Formula, Symmetry, Case, Method, Remark, Result
KNaAuAsO4, "I-4, no. 82", -, HSE12, -, computed energy band gap 2.31 eV
BaCaMn2O5, "P4/mmm, no. 123", -, PBEsol+DMFT, not the ground state, max. long-lived d moment (PM state) 3.831 μB; largest instantaneous d-shell magnetic moment 3.927 μB
(0 0 1) NaAsS2 surface, "C2/c, no. 15", 13.7 Å slab, r2SCAN, -, IP 5.22 eV
Sc2TaNbGe2, -, "thin film exposing the (001) face, ~15 Å thick", PBEsol+DMFT, -, max. long-lived d moment (PM state) 0.071 μB; largest instantaneous d-shell magnetic moment 1.698 μB; quasiparticle mass enhancement factor m*/mb 1.018
WTi7Si5Ge3, "Pm, no. 6", "neutral Ti vacancy (site 6 of 7), 32-atom cell, chemical potentials of the pure elements", r2SCAN, doubtful: it includes the strain energy of another functional's geometry, defect formation energy 2.13 eV
(1 1 0) Sr2Sn2Bi surface, "Cmmm, no. 65", 4.4 Å slab, PET-OMAD-S (machine-learned potential), -, surface energy per unit area 0.58 J m-2
Zr2Fe8SiGe3, "Amm2, no. 38", -, MACE-MPA-0 (machine-learned potential), -, polycrystalline transverse sound velocity 2.431 km/s; Debye temperature ΘD from the average sound velocity 343.4 K
(1 0 0) MgPdGa surface, "Pnma, no. 62", 8.7 Å slab, MACE-MPA-0 (machine-learned potential), -, surface energy per unit area 0.92 J m-2